Task: estimate the r2SCAN+rVV10 with HSE06 band edges result for I4/mmm Ba4Sb2O(001) on P63/mmc MoTe2(0001).
Answer: valence offset (film less substrate) 1.31 eV and conduction offset (film less substrate) 1.06 eV

Task: estimate the r2SCAN+rVV10 with HSE06 band edges result for trigonal SrMg2N2 (0001) on top of cubic BP (111)A, coincidence cell 3.
Answer: valence offset (film less substrate) -1.80 eV and conduction offset (film less substrate) -0.804 eV

Q: What does r2SCAN+rVV10 with HSE06 band edges give for tetragonal LiOH (001) on top of tetragonal Sr4P2O (001)?
A: The valence offset (film less substrate) is -3.76 eV and the conduction offset (film less substrate) is 0.524 eV.

Q: What does r2SCAN+rVV10 with HSE06 band edges give for SiO2 (101) [P41212] on top of rhombohedral ZnPtF6 (01-12)?
A: The valence offset (film less substrate) is 0.110 eV and the conduction offset (film less substrate) is 3.40 eV.